[r2SCAN+rVV10] borosilicate glass (BSG) with 4 B atoms per 15 Si atoms (Si30B8O72 cell), one He atom, at one cell's bottleneck, in a ring of 6 Si, 2 B and 8 O atoms, centred 2.07 Å from the nearest atom of the undisturbed glass, closest contact He to O 2.26 Å (remark: not checked against measurements; the glass is a bond-switching model): percolation barrier for permeation through the glass, measured from the free gas = 0.27 eV, diffusion energy barrier ΔE_diff (top of the easiest pathway through the glass, with the lowest-energy site as zero) = 0.30 eV, change in the permeation barrier due to zero-point motion = 0.04 eV
[rev-vdW-DF2 on r2SCAN+rVV10 geometries] CaMgSi2O6 glass, one H2O molecule (remark: not checked against measurements; a learned potential made the glass; for the intact gas, which may also react with the glass; in some cells the gas reacts beyond the saddle, or a lower path may be missing, or one of the path's saddles is unconfirmed, so the barrier may be too low): activation energy for permeation, from the gas phase to the top of the easiest path through the glass (median of 5 cells) = 0.53 eV, median Ea for diffusion (highest transition state on the easiest route through the glass vs. the most stable site, n = 5 cells) = 1.72 eV
[r2SCAN+rVV10] TiSi2O6 glass, one Kr atom, at one cell's bottleneck, in a ring of 4 Ti, 4 Si and 8 O atoms, centred 1.81 Å from the nearest atom of the undisturbed glass, closest contact Kr to O 2.78 Å (remark: not checked against measurements; a learned potential made the glass; bonds of the glass change): percolation barrier for permeation through the glass, measured from the free gas = 2.00 eV, diffusion energy barrier ΔE_diff (top of the easiest pathway through the glass, with the lowest-energy site as zero) = 2.31 eV, change in the permeation barrier due to zero-point motion = 0.02 eV
[r2SCAN+rVV10] La2Si2O7 glass, one Kr atom, one amorphous cell, at the diffusion path's bottleneck, nearest atom 1.98 Å from its center in the gas-free matrix, minimum penetrant–matrix distance Kr–O 2.78 Å (remark: not checked against measurements; a learned potential made the glass; bonds of the glass change; the gas only turns or shifts at the saddle; a lower path may be missing): percolation barrier for permeation through the glass, measured from the free gas = 3.37 eV, change in the permeation barrier due to zero-point motion = 0.02 eV
[r2SCAN+rVV10] Y2Si2O7 glass, one Ar atom, at one cell's bottleneck, in a ring of 3 Y, 2 Si and 5 O atoms, centred 1.37 Å from the nearest atom of the undisturbed glass, closest contact Ar to O 2.49 Å (remark: not checked against measurements; a learned potential made the glass; bonds of the glass change): percolation barrier for permeation through the glass, measured from the free gas = 3.86 eV, diffusion energy barrier ΔE_diff (top of the easiest pathway through the glass, with the lowest-energy site as zero) = 3.16 eV, change in the permeation barrier due to zero-point motion = 0.03 eV
[rev-vdW-DF2 on r2SCAN+rVV10 geometries] organosilica glass (SiCOH) with equimolar CH3 and Si (model composition Si22C22O33H66), one Kr atom, one amorphous cell, at the diffusion path's bottleneck, nearest atom 1.75 Å from its center in the gas-free matrix, minimum penetrant–matrix distance Kr–H 2.79 Å (remark: not checked against measurements; the glass is a bond-switching model; the barrier is only a lower bound for its path; one of the path's saddles is unconfirmed, so the barrier may be too low): percolation barrier for permeation through the glass, measured from the free gas = 0.28 eV, diffusion energy barrier ΔE_diff (top of the easiest pathway through the glass, with the lowest-energy site as zero) = 0.42 eV
[r2SCAN on r2SCAN+rVV10 geometries] LaAlO3 glass, one H2 molecule, at one cell's bottleneck, in a ring of 1 Al, 3 La and 4 O atoms, centred 1.83 Å from the nearest atom of the undisturbed glass, closest contact H to O 1.89 Å (remark: not checked against measurements; a learned potential made the glass; for the intact gas, which may also react with the glass; a lower path may be missing): percolation barrier for permeation through the glass, measured from the free gas = 1.46 eV